Formula	Space group	Case	Functional	Remark	Result
SrRhZn	P4/nmm	-	DFT (PBEsol)	-	incompressibility 50 GPa
Ti6AlSb2	P-62m	-	DFT (PBEsol)	-	calculated energy gap 0.00 eV
Zn5CdO6	R32	-	HSE06 hybrid DFT	-	volume per atom 12.2 Å³/atom
Zn3Ga	R-3m	-	DFT (PBEsol)	-	bulk resistivity at room temperature 6.8 μΩ-cm
Fe2Pd5Pt	I4/mmm	-	rVV10	doubtful: it includes the strain energy of another functional's geometry	formation energy -0.07 eV per atom
NbOIBr	P1	-	rVV10	doubtful	electron effective mass m* 0.98 m₀
CaAuO2	C2/m	-	DFT (PBEsol)	-	incompressibility 104 GPa
kotulskite (palladium monotelluride)	P63/mmc	uniaxial [0001] strain of -0.75%	PET-OMat-S (machine-learned potential)	-	E_strain 0.325 meV atom⁻¹; tension-positive uniaxial stress -0.666 GPa